First-principles data

| formula | symmetry | theory | result |
|---|---|---|---|
| rhombohedral HfZn2GeO6 | R3 | mBJ | electron effective mass 0.40 m0 |
| monoclinic MoReSbS2 | Pm | DFT (PBE) | volume per atom 19 A^3/atom |